Computed values

r²SCAN run on Sn at the Σ11 (332)[1-10] symmetric tilt grain boundary in bcc Mo, one solute atom per 0.93 nm² (remark: not checked against measurements) finished: FS segregation energy with the solute in its most stable site on either fracture surface, substitutional site in bulk Mo as zero (negative = bound) = -2.66 eV